Computed values

| Compound | Case | Method | Remark | Result |
|---|---|---|---|---|
| Ge-O bond breaking by H₃PO₄(aq) in SiGe modeled as a GeH(SiH₃)₂-OH cluster | extra explicit waters: 3, etchant: 1 M, mechanism: associative | PBE0-D3(BJ)/SMD//B3LYP-D4 | this method missed its lab check | ΔG of the reactant complex vs. separated reactants (25 °C) 10.7 kJ mol⁻¹; Gibbs free energy difference ΔG at 25 °C of transition state 1 (Ge-O formation accompanied by H transfer) with respect to the sum of the isolated reactants 41.9 kJ mol⁻¹; ΔG(INT) vs. separated reactants (adduct, 25 °C) 13.4 kJ mol⁻¹; Gibbs free energy of the product complex relative to the separated reactants at 25 °C -6.1 kJ mol⁻¹ |
| the aqueous cleavage of the Si-N bond of Si(OH)3-NHSiH3 (a cluster model of silicon nitride) by water | 1 further explicit water, in pure water, associative path | ωB97M-V/SMD//B3LYP-D4 | this method missed its lab check | ΔG of the reactant complex vs. separated reactants (25 °C) 13.3 kJ mol⁻¹; G_rel of the 1st TS (Si–O formation with 2-fold H transfer, 25 °C, separated reactants as reference) 98.7 kJ mol⁻¹; ΔG(INT) vs. separated reactants (adduct, 25 °C) 25.7 kJ mol⁻¹; Gibbs free energy of the product complex relative to the separated reactants at 25 °C -14.9 kJ mol⁻¹ |
| the aqueous cleavage of the Si-O bond of Si(OSiH3)F2-OSiH3 (a cluster model of SiO2) by acid hydrolysis with H3O⁺ | 4 further explicit waters, etchant at 1 mol/L, associative path | ωB97M-V/C-PCM//B3LYP-D4 | this method missed its lab check; probably too high, as the hydronium must stay beside the bond | ΔG of the reactant complex vs. separated reactants (25 °C) 35.7 kJ mol⁻¹; activation free energy from the separated reactants to the first transition state (Si–O bond formation) at 25 °C 72.5 kJ mol⁻¹; relative Gibbs energy of intermediate 1 (adduct, 25 °C, separated reactants = 0) 67.0 kJ mol⁻¹; Gibbs free energy of TS2 (2 H transfers) relative to the separated reactants at 25 °C 78.7 kJ mol⁻¹; Gibbs free energy of the second intermediate (adduct) relative to the separated reactants at 25 °C 67.6 kJ mol⁻¹; Gibbs free energy change from the isolated reactants to transition state 3 (silicon–oxygen bond scission) at 25 °C 70.1 kJ mol⁻¹ |
| the aqueous oxidation of the Si-Si bond of Si(NH2)3-SiH3 (a cluster model of silicon-rich nitride) by H2O2 | 3 further explicit waters, etchant at 1 mol/L, multistep oxidation | r²SCAN-D4/SMD//B3LYP-D4 | this method missed its lab check | ΔG of the reactant complex vs. separated reactants (25 °C) 3.4 kJ mol⁻¹; activation free energy from the separated reactants to the first transition state (Si–O bond formation) at 25 °C 39.0 kJ mol⁻¹; ΔG(INT) vs. separated reactants (adduct, 25 °C) -21.6 kJ mol⁻¹; ΔG(isolated reactants → TS2) at 25 °C (Si-O forms while Si-Si and O-O break in TS2) -14.7 kJ mol⁻¹; Gibbs free energy of the product complex relative to the separated reactants at 25 °C -583.3 kJ mol⁻¹ |
| Sc–O cleavage reaction Sc(OH)₂(H₂O)–OSi(OH)₃ + HF + H₃O⁺ in water (scandium silicate cluster model) | route starting with metal binding of the new group, in 1 M pre-associated etchant with 3 extra explicit solvent waters | ωB97M-V/C-PCM//B3LYP-D4 | this method missed its lab check; includes the metal's uptake of water; the metal may hold too few waters; forms with a further bridge, which can be much lower, were left out | ΔG of the reactant complex vs. separated reactants (25 °C) -140.7 kJ mol⁻¹; activation free energy from the separated reactants to the first transition state (Sc–F bond formation) at 25 °C -111.6 kJ mol⁻¹; free energy of intermediate 1 (bond not yet cleaved, new ligand other than water bound to the metal) at 25 °C with respect to the separated reactants -179.9 kJ mol⁻¹; Gibbs free energy of TS2 (2 H transfers) relative to the separated reactants at 25 °C -133.8 kJ mol⁻¹; relative free energy of the bond-intact second intermediate bearing a new non-aqua ligand on the metal (25 °C, sum of isolated reactants set to zero) -145.5 kJ mol⁻¹; Gibbs free energy change from the isolated reactants to transition state 3 (scandium–oxygen bond scission) at 25 °C -128.6 kJ mol⁻¹ |
| breaking of the silicon-silicon bond in Si(SiH₃)F₂-SiH₃ (a molecular model of silicon) by the OH⁻ ion in water | extra explicit waters: 4, etchant: 1 M, mechanism: associative | ωB97M-V/SMD//B3LYP-D4 | this method missed its lab check | ΔG of the reactant complex vs. separated reactants (25 °C) 17.2 kJ mol⁻¹; G_rel of the 1st TS (Si–O formation with 2-fold H transfer, 25 °C, separated reactants as reference) 22.9 kJ mol⁻¹; ΔG(INT) vs. separated reactants (adduct, 25 °C) -57.0 kJ mol⁻¹; ΔG(separated reactants → TS2) at 25 °C (H transfer with Si–Si bond breaking) -14.7 kJ mol⁻¹; Gibbs free energy of the product complex relative to the separated reactants at 25 °C -174.5 kJ mol⁻¹ |
| Si–Ge bond oxidation by peracetic acid in water (Si(OH)F₂–GeH₃ cluster model of SiGe) | multistep oxidation in 1 M etchant with 3 extra explicit solvent waters | PBE0-D3(BJ)/SMD//B3LYP-D4 | this method missed its lab check | ΔG of the reactant complex vs. separated reactants (25 °C) 15.7 kJ mol⁻¹; Gibbs free energy difference ΔG at 25 °C of transition state 1 (Si-O formation accompanied by H transfer) with respect to the sum of the isolated reactants 46.6 kJ mol⁻¹; ΔG(INT) vs. separated reactants (adduct, 25 °C) 28.2 kJ mol⁻¹; Gibbs free energy of TS2 (Ge–O bond formation, Si–Ge and O–O bond cleavage) relative to the separated reactants at 25 °C 48.4 kJ mol⁻¹; Gibbs free energy of the product complex relative to the separated reactants at 25 °C -445.5 kJ mol⁻¹ |
| the aqueous cleavage of the Si-O bond of Si(CH2OH)(OH)2-OSiH3 (a cluster model of a low-k film or a silane's monolayer) by water | 3 further explicit waters, in pure water, associative path | ωB97M-V/SMD//B3LYP-D4 | this method missed its lab check | ΔG of the reactant complex vs. separated reactants (25 °C) 9.7 kJ mol⁻¹; ΔG(INT) vs. separated reactants (adduct, 25 °C) 81.2 kJ mol⁻¹; Gibbs free energy of the product complex relative to the separated reactants at 25 °C 25.5 kJ mol⁻¹ |
| hydrolytic cleavage of the Si-C linkage of Si(OH)₃-C₂H₅ by H₃O⁺(aq) (cluster model, low-k film as deposited or plasma-treated) | 3 additional explicit water molecules, 1 M etchant, dissociative pathway | ωB97M-V/C-PCM//B3LYP-D4 | this method missed its lab check; probably too high, as the hydronium must stay beside the bond | ΔG of the reactant complex vs. separated reactants (25 °C) 25.0 kJ mol⁻¹; Gibbs energy of the first transition state relative to the separated reactants (Si-C breaks and H transfer, 25 °C) 166.8 kJ/mol; ΔG(intermediate) vs. separated reactants (bond broken, site left vacant, 25 °C) 121.1 kJ mol⁻¹; Gibbs free energy of the product complex relative to the separated reactants at 25 °C -50.0 kJ mol⁻¹ |
| reaction of the OH⁻ anion with In(OH)F(H₂O)–NHIn(OH)₂(H₂O) (model compound for InN) that cleaves the In–N linkage in water | explicit solvation by 3 extra waters, 1 molar etchant, hydrolytic mechanism | ωB97M-V/SMD//B3LYP-D4 | this method missed its lab check; includes the metal's uptake of water; the metal may hold too few waters; forms with a further bridge, which can be much lower, were left out | ΔG of the reactant complex vs. separated reactants (25 °C) -60.5 kJ mol⁻¹; Gibbs free energy of the product complex relative to the separated reactants at 25 °C -75.0 kJ mol⁻¹ |
| Si–Si bond cleavage in the silicon cluster model SiH(OH)₂-SiH₃ by HF and H₃O⁺ in aqueous solution | 3 additional explicit water molecules, 1 M preassociated etchant, associative pathway | DLPNO-CCSD(T)/CBS//B3LYP-D4 plus ωB97M-V/SMD solvation | this method missed its lab check | ΔG of the reactant complex vs. separated reactants (25 °C) 17.4 kJ mol⁻¹; G_rel of the 1st TS (Si–F formation with 2-fold H transfer, 25 °C, separated reactants as reference) 76.5 kJ mol⁻¹; relative Gibbs energy of intermediate 1 (adduct, 25 °C, separated reactants = 0) 55.6 kJ mol⁻¹; G_rel of the second TS (Si–Si bond rupture, 25 °C, zero at the isolated reactants) 106.3 kJ mol⁻¹; free energy of intermediate 2, with the bond cleaved and a new group on the centre, relative to the isolated reactants at 25 °C 83.0 kJ mol⁻¹; Gibbs free energy of the product complex relative to the separated reactants at 25 °C -116.4 kJ mol⁻¹ |
| reaction of the OH⁻ anion with Si(OSiH₃)(OH)₂–OSiH₃ (model compound for SiO₂) that cleaves the Si–O linkage in water | extra explicit waters: 6, etchant: 1 M, mechanism: associative | PBE0-D3(BJ)/SMD//B3LYP-D4 | this method missed its lab check | ΔG of the reactant complex vs. separated reactants (25 °C) -27.1 kJ mol⁻¹; Gibbs free energy difference ΔG at 25 °C of transition state 1 (Si-O formation accompanied by H transfer) with respect to the sum of the isolated reactants 44.4 kJ mol⁻¹; ΔG(INT) vs. separated reactants (adduct, 25 °C) 6.5 kJ mol⁻¹; ΔG(isolated reactants → transition state 2) for cleavage of the Si–O bond at 25 °C 31.3 kJ mol⁻¹; Gibbs free energy of the product complex relative to the separated reactants at 25 °C -22.8 kJ mol⁻¹ |
| the aqueous oxidation of the Si-Si bond of SiH2-SiH2 in the ring SiH2(SiH2)4 (a cluster model of amorphous silicon) by peracetic acid | 3 further explicit waters, etchant at 1 mol/L, multistep oxidation | ωB97M-V/SMD//B3LYP-D4 | this method missed its lab check | ΔG of the reactant complex vs. separated reactants (25 °C) 20.1 kJ mol⁻¹; ΔG(INT) vs. separated reactants (adduct, 25 °C) 95.4 kJ mol⁻¹; G(TS2) − G(separated reactants) for Si–O bond making, Si–Si and O–O bond breaking and H transfer at 25 °C 105.2 kJ mol⁻¹; Gibbs free energy of the product complex relative to the separated reactants at 25 °C -471.0 kJ mol⁻¹ |
| Si–N bond cleavage in the silicon nitride cluster model Si(NHSiH₃)(NH₂)₂-NHSiH₃ by HF with H₃PO₄ in aqueous solution | 3 additional explicit water molecules, 1 M preassociated etchant, associative pathway | ωB97M-V/SMD//B3LYP-D4 | this method missed its lab check | ΔG of the reactant complex vs. separated reactants (25 °C) -2.8 kJ mol⁻¹; activation free energy from the separated reactants to the first transition state (Si–F bond formation) at 25 °C 7.0 kJ mol⁻¹; relative Gibbs energy of intermediate 1 (adduct, 25 °C, separated reactants = 0) -74.8 kJ mol⁻¹; relative free energy of TS2 at 25 °C (Si-O bond formation, separated reactants taken as zero) -44.3 kJ mol⁻¹; Gibbs free energy of the second intermediate (adduct) relative to the separated reactants at 25 °C -56.5 kJ mol⁻¹; ΔG‡ of TS3 (step with 2 H transfers) with respect to the separated reactants at 25 °C -45.3 kJ mol⁻¹ |
| aqueous oxidation of the Si-Si bond of SiF3-SiF3 (a cluster model of silicon) by peracetic acid | multistep oxidation in 1 M etchant with 3 extra explicit solvent waters | LC-ωPBE-D3(BJ)/SMD//B3LYP-D4 | this method missed its lab check | ΔG of the reactant complex vs. separated reactants (25 °C) 5.7 kJ mol⁻¹; activation free energy from the separated reactants to the first transition state (Si–O bond formation) at 25 °C 6.4 kJ mol⁻¹; relative Gibbs free energy of Int1 (bond unbroken, 25 °C, separated reactants = 0) -17.9 kJ mol⁻¹; relative free energy of TS2 at 25 °C (Si-O bond formation, separated reactants taken as zero) 5.4 kJ mol⁻¹; ΔG of INT2 relative to the separated reactants (bond intact, 25 °C) -5.7 kJ mol⁻¹; Gibbs energy of the third intermediate relative to the separated reactants (with the bond whole, 25 °C) -2.7 kJ/mol |
| the aqueous oxidation of the Si-Si bond of Si(OH)3-Si(SiH3)2GeH3 (a cluster model of SiGe) by H2O2 | 3 further explicit waters, etchant at 1 mol/L, multistep oxidation | ωB97M-V/C-PCM//B3LYP-D4 | this method missed its lab check | ΔG of the reactant complex vs. separated reactants (25 °C) 22.3 kJ mol⁻¹; ΔG(INT) vs. separated reactants (adduct, 25 °C) 71.0 kJ mol⁻¹; G(TS2) − G(separated reactants) for Si–O bond making, Si–Si and O–O bond breaking and H transfer at 25 °C 106.4 kJ mol⁻¹; Gibbs free energy of the product complex relative to the separated reactants at 25 °C -503.4 kJ mol⁻¹ |